When an extra Ag atom in amorphous MoN (relaxed from the largest voids, mean over sites) is calculated with PBEsol on r2SCAN geometries (remark: the same calculation in r2SCAN missed its lab check; a learned potential made the glass; other atoms move most in some hops; single hops understate the barrier to diffusion), the barrier of the easiest single hop is 1.12 eV and the solution energy at the easiest hop's saddle (against bulk Ag) is 3.01 eV.
When titanium at the [1-10] tilt Σ11 (332) symmetric coincidence-site-lattice grain boundary in FCC Cu (Γ = 1/1.20 atoms/nm²) is calculated with DFT (r2SCAN) (remark: this method missed its lab check), the segregation energy from a substitutional site in bulk Cu (negative if bound) (most stable site) is -0.31 eV.